Calculated properties

| Formula | Space group | Theory | States at the Fermi level per eV per atom of its element (Co 3d) | States at the Fermi level per eV per atom of its element (Zn 3d) | States at the Fermi level per eV per atom of its element (Sn 5s) | States at the Fermi level per eV per atom of its element (Sn 5p) |
|---|---|---|---|---|---|---|
| orthorhombic CoZnSn | Cmcm, #63 | r²SCAN | 0.41 | 0.007 | 0.020 | 0.12 |